Computed values

With r²SCAN ΔSCF on r²SCAN+rVV10 geometries, we obtain for a surface Co atom (bonded to 9 Co, and to Cl of the adsorbate; level with the adsorbate-free surface's top heavy atom; one of 11 alike) beside reacted SnCl4 (split into Sn (on Co) and 4 × Cl (on Co)) on adsorbate-free Co(0001) (surface coverage 1.19 nm⁻²) (remark: its lab check passed, but had no case like this; other products may be lower; about the mean of a spin-split line) a core-level Co 2p3/2 binding-energy shift (relative to the substrate's own line) of -0.14 eV, an initial-state part of the Co 2p3/2 shift (relative to the substrate's own line) of -0.13 eV and a final-state (screening) part of the Co 2p3/2 shift (relative to the substrate's own line) of -0.01 eV.